Crystal	Symmetry	System	Theory	Remark	Binding energy of interstitial oxygen to the vacancy excluding ZPE (positive for attraction) [eV]	Trapping energy of interstitial oxygen at the vacancy (positive if trapping is favourable, including r2SCAN zero-point energy) [eV]
vanadium carbide	Fm-3m, cubic	O at a vacancy trap on the V sublattice, O next to 5 V, host C displaced off the lattice sites	RPBE on rescaled r2SCAN geometries	not checked against measurements; run without spin, though r2SCAN would give the crystal moments; the lone vacancy reconstructs, with host C displaced off the lattice sites	3.15	3.14